Simulation summary

formula	symmetry	functional	second-order elastic constant C33 [GPa]	second-order elastic constant C44 [GPa]	ν_H	longitudinal sound speed in the polycrystalline material [km s⁻¹]	polycrystalline transverse sound velocity [km s⁻¹]	Θ_D (elastic) [K]
Cd2HgS2Se	P3m1	DFT-r2SCAN	88.53	13.42	0.374	3.637	1.630	182.9